DFT results

Formula & Symmetry & System & Method & Remark & Result \\
\hline
V$_{2}$AlC & P6$_{3}$/mmc, #194 & oxygen in an interstitial position (O$_{i}$), under 1 bar of O2, if no compound forms & r2SCAN+rVV10 on rescaled r2SCAN geometries & not checked against measurements; beyond the dilute limit, so only a formal value & log10 of the oxygen solubility (atoms per host atom) at 100 °C 40.9; log10 of the oxygen solubility (atoms per host atom) at 400 °C 20.2; log10 of the oxygen solubility (atoms per host atom) at 800 °C 10.7 \\
diamond (C) & - & substitutional yttrium (YC), charge 0, spin 1/2, about Cs symmetry, nucleus: C with 4 C at 1.50 to 1.59 Å and 1 Y at 2.39 Å, 1.5 Å from the atom with the most spin, mean of 2 alike & HSE & - & smallest-magnitude principal value of the ¹³C hyperfine tensor -10.9 MHz; middle principal component of the carbon-13 HFC tensor (ordered by magnitude) -13.5 MHz; ¹³C hyperfine tensor eigenvalue with the largest absolute value -14.9 MHz; core contribution to A$_{iso}$(¹³C) 1.30 MHz \\
bare AlN(10-10) & - & surface N atom (bonded to 3 Al, and to Al of the adsorbate; level with the adsorbate-free surface's top heavy atom) beside reacted AlMe2(OiPr) (split into C4H10AlO (on Al and N) and CH3 (on Al)), coverage 0.59 per nm² & r2SCAN+rVV10 & other products may be lower & distance from N to its nearest bonded Al neighbour 1.87 angstrom; d$_{max}$(N–Al) 1.92 angstrom; nitrogen–aluminum bond distance to the adsorbate 1.89 angstrom \\
MgO & Fm-3m & Al on Mg's site next to a vacancy of Mg, charge 0, spin 1/2, about Cs symmetry, nucleus: O with 5 Mg at 2.14 to 2.22 Å, with the most spin & HSE & HSE06, which gave the structure, may spread the hole too far; its structure isn't quite that of the measured centre & smallest-magnitude principal value of the ¹⁷O hyperfine tensor 68.9 MHz; principal component of A(¹⁷O) with the second-largest magnitude 68.9 MHz; largest-magnitude principal value of the ¹⁷O hyperfine tensor -280 MHz; A$_{iso}$^core(¹⁷O) 97.6 MHz \\
monoclinic ZrO2 & P21/c & Ge on Zr's site next to Si on Zr's site, charge -1, spin 1/2, about C1 symmetry, nucleus: Ge with 3 O at 1.82 to 1.87 Å, part of the defect and with the most spin & PBEsol on HSE06 geometries & this charge is never the stable one; the isotropic part lacks core polarization & ⁷³Ge Fermi contact hyperfine interaction -893 MHz; anisotropic ⁷³Ge hyperfine coupling constant b (A∥ = a + 2b) -12.7 MHz \\
wurtzite GaN & P6$_{3}$mc, #186 & fluorine–boron defect pair (F$_{i}$–B$_{Ga}$), charge -1, C3v symmetry, local vibrational mode: the 2nd highest of 7 & HSE06 at r2SCAN's lattice & - & harmonic vibrational wavenumber 832 1/cm \\
TS2 structure for aqueous-phase Si–N scission of SiF$_{3}$-NHCH$_{3}$ (a molecular model of SiCN) by the HF$_{2}$⁻ anion & - & 3 further explicit waters, etchant at 1 mol/L, associative path; at this point: 2 H transfers & B3LYP-D4/C-PCM & - & length of the Si–N bond to the leaving group 1.782 angstrom; magnitude of the unstable-mode frequency 957 1/cm \\
HCOO adsorbed at Ru(0001) with 1.3 nm⁻² of pre-adsorbed chd & - & 1.59 nm² cell, chd: 1,3-cyclohexadiene & rev-vdW-DF2 & this method missed its lab check on clean surfaces; the search may have missed a lower arrangement of the layer & formation energy w.r.t. H$_{2}$O(g) + CH$_{4}$(g) + H$_{2}$(g) 0.60 eV \\